DFT results

| Compound | Symmetry | Method | Calculated E_g^dir [eV] |
|---|---|---|---|
| Pb2HfSnO6 | P4/mmm | DFT-PBE | 2.526 |